Computed values

crystal & system & functional & remark & result \\
\hline
reaction Mo(PhEt)2* → Mo(cyclo[C(CHCH3)CHCHCHCHCH])(PhEt)* + H* on Mo(110) precovered with 9.1 H per nm² & 1.75 nm² cell, PhEt: ethylbenzene & RPBE//rev-vdW-DF2 & any barrier to entering the layer is left out & Ea,app (from the gas-phase reactant) 0.98 eV \\
the reaction Ru(C2H5)Cp(CO)2* → Ru(C2H5)Cp(CO)* + CO* on Ru(0001) precovered with 3.8 NH per nm² & 1.59 nm² cell & RPBE//rev-vdW-DF2 & - & Ea,app (from the gas-phase reactant) 0.61 eV; TS energy shift, covered minus clean surface, gas-referenced 0.90 eV \\